Simulation summary

With HISS, we obtain for a Ga vacancy near the Al2O3/As-terminated In0.5Ga0.5As(001) interface (5.4 Å deep in In0.5Ga0.5As at the lower interface 2, As-terminated In0.5Ga0.5As(001)/Al2O3, 4 As neighbours) (remark: one site in one model; a metastable level in HSE06; the defect moves or rebonds away from this site; includes a wider rearrangement of the stack; not converged with the cell's size; the same calculation in HSE06 missed its lab check) a transition level above valence band of In0.5Ga0.5As (+1/0) of 0.80 eV.